Calculated properties

We ran HSE06 on a Se dopant on an O site in α-MoO3 [Pnma] (Wyckoff 4c, CN = 1 (Mo), d_avg = 1.67 Å) (remark: this charge state isn't settled) and found that its minimum Se–Mo interatomic distance in charge state -1 is 2.17 Å and its Δr(Se) from the lattice site, q = -1 is 0.29 Å.